When the gas-phase reaction SnH(NMe2)3 → SnH(NMe2)2 + NMe2 is calculated with ωB97M(2)//PBE0-D3(BJ) (remark: not checked against measurements), the bond dissociation enthalpy at 298 K is 255.9 kJ/mol.
When the gas-phase reaction SiCl4(py) → SiCl4 + pyridine (py: pyridine) is calculated with PBE0-D3(BJ) (remark: not checked against measurements; a ligand is only loosely held), the bond dissociation enthalpy at 298 K is 12.3 kJ/mol and the reaction entropy at 298 K and 1 bar is 119 J/(mol K).
When the gas-phase reaction HfMe2 → HfMe + Me is calculated with ωB97M-V//PBE0-D3(BJ) (remark: not checked against measurements; spin-orbit coupling is treated only roughly), the bond dissociation enthalpy at 298 K is 297.9 kJ/mol, the Gibbs energy of reaction at 298 K and 1 bar is 258 kJ/mol, the Gibbs energy of reaction at 500 K and 1 bar is 231 kJ/mol and the Gibbs energy of reaction at 700 K and 1 bar is 204 kJ/mol.
We ran ωB97M(2)//PBE0-D3(BJ) on the gas-phase reaction Cu(acac)2 → Cu(acac) + acac (acac: acetylacetonato) (remark: not checked against measurements) and found that its bond dissociation enthalpy at 298 K is 273.1 kJ/mol.